Computed values

At the HISS level, the Ti-on-Si substitutional center near the interface of SiO2 with the polar basal planes of 4H-SiC (in 4H-SiC, 1.3 Å from C-face SiO2/4H-SiC(000-1) interface 2, site coordinated by 4 C) (remark: one site in one model; a metastable level in HSE06) shows a thermodynamic transition level ε(0/-1) relative to the 4H-SiC valence band maximum of 3.13 eV.